Calculated properties

| Formula | Space group | Theory | Result |
|---|---|---|---|
| Zr6O2N | Pnnm | DFT-r2SCAN | net magnetic moment 0.00 μB/atom |
| Tl2VF4 | I4/mmm | harmonic phonons (r²SCAN, with PBEsol+U's Born charges) | highest phonon at Γ without the LO shift by r2SCAN 466 cm⁻¹; lowest optical phonon at Γ (negative if imaginary) by r2SCAN 35 cm⁻¹; top of the phonon spectrum by r2SCAN 506 cm⁻¹; lowest phonon among the waves that double the cell (negative if imaginary) by r2SCAN -15 cm⁻¹; lowest frequency by r2SCAN among the optical phonons at the zone's centre and the waves that double the cell -15 cm⁻¹ |